Lu4RuCo6Ge6 (Im-3m) by PBE => ΔEf -0.6 eV atom⁻¹
KSrCrO3 (Cmce) by PBE+U => ΔEf -2.3 eV atom⁻¹
GdNi2Ge2 (I4/mmm) by PET-OMat-S (machine-learned potential) => ΔEf -0.7 eV atom⁻¹
LaH2F (P6/mmm) by WC => ΔEf -1.7 eV atom⁻¹
ordered HgSe0.25Te0.75 (P-4m2) by PBEsol => ΔEf -0.1 eV atom⁻¹
CrAu7 (Fm-3m) by PET-OMat-S (machine-learned potential) => ΔEf 0.0 eV atom⁻¹
LaNi2Ge2 (I4/mmm) by LDA (remark: doubtful: it includes the strain energy of another functional's geometry) => ΔEf -0.7 eV atom⁻¹
Ga2NP (R3m) by PBEsol => ΔEf -0.2 eV atom⁻¹
TiNbAl6 (C2/m) by r2SCAN (remark: doubtful: it includes the strain energy of another functional's geometry) => ΔEf -0.5 eV atom⁻¹
PtBi (platinum monobismuthide) (Pm-3m) by LDA (remark: doubtful: it includes the strain energy of another functional's geometry) => ΔEf 0.0 eV atom⁻¹
ScY3O6 (P-3m1) by r2SCAN+rVV10 (remark: doubtful: it includes the strain energy of another functional's geometry) => ΔEf -3.7 eV atom⁻¹
FeCoNiPt (P4/mmm) by rSCAN (remark: doubtful: it includes the strain energy of another functional's geometry) => ΔEf -0.1 eV atom⁻¹
InSe (indium(II) selenide) (Pnnm) by AM05 (remark: doubtful: it relaxed to a cell whose proportions differ from the given one's by over 8%) => ΔEf -0.5 eV atom⁻¹ [observed: InSe (phase not stated): formation enthalpy = -118 kJ/mol (powder, 298.15 K, uncertainty 13 kJ/mol, auxiliary data not documented, oxygen combustion calorimetry)]
CoFe2O4 (cobalt ferrite) (Fd-3m) by PBEsol => ΔEf -1.1 eV atom⁻¹ [observed: formation enthalpy = -1088.7 kJ/mol (cubic, 298 K)]
Ir2Cu (I4/mcm) by LDA (remark: doubtful: it includes the strain energy of another functional's geometry) => ΔEf 0.4 eV atom⁻¹
YLiOSe (P3m1) by MACE-MPA-0 (machine-learned potential) => ΔEf -2.2 eV atom⁻¹
KLaZr2O6 (Amm2) by r2SCAN (remark: doubtful: it includes the strain energy of another functional's geometry) => ΔEf -3.5 eV atom⁻¹
FeCr2S2Se2 (C2/m) by revPBE (remark: doubtful: it includes the strain energy of another functional's geometry) => ΔEf -0.5 eV atom⁻¹
BiSe3 (P4/mmm) by PET-OMAD-S (machine-learned potential) => ΔEf 0.1 eV atom⁻¹
Pb2BiTaO6 (Pmm2) by PBEsol (remark: doubtful: it includes the strain energy of another functional's geometry) => ΔEf -1.8 eV atom⁻¹
VCoB2 (I-4m2) by r2SCAN (remark: doubtful: it includes the strain energy of another functional's geometry) => ΔEf -0.6 eV atom⁻¹
W4S3Se5 (Cm), Cm order with 40% unlike pairs by r2SCAN+rVV10 (remark: doubtful: it includes the strain energy of another functional's geometry) => ΔEf -0.7 eV atom⁻¹
AuBiBr4 (Cmmm) by SevenNet-0 (machine-learned potential) (remark: doubtful: it includes the strain energy of another functional's geometry) => ΔEf -0.6 eV atom⁻¹
NiAs2 (C2/c) by PBEsol (remark: doubtful: it includes the strain energy of another functional's geometry) => ΔEf -0.2 eV atom⁻¹
CSi5 (P3m1) by PBE => ΔEf 0.3 eV atom⁻¹
Al2AsSb (P-4m2) by r2SCAN => ΔEf -0.4 eV atom⁻¹
FeCo2Ni (P-6m2) by PBEsol => ΔEf 0.0 eV atom⁻¹
Pb2TiTaO6 (P4/mmm) by MACE-MPA-0 (machine-learned potential) => ΔEf -2.4 eV atom⁻¹
TaSi3C4 (P3m1) by LDA (remark: doubtful: it includes the strain energy of another functional's geometry) => ΔEf -0.1 eV atom⁻¹
AgCl (silver(I) chloride) (P63/mmc) by PBE => ΔEf -0.5 eV atom⁻¹ [observed: AgCl (Fm-3m): formation enthalpy = -127 kJ/mol (298.15 K)]
Zr3GeO8 (Pmm2) by revPBE (remark: doubtful: it includes the strain energy of another functional's geometry) => ΔEf -2.7 eV atom⁻¹
Fe2PtPdNi4 (Pmmm) by PBEsol => ΔEf -0.1 eV atom⁻¹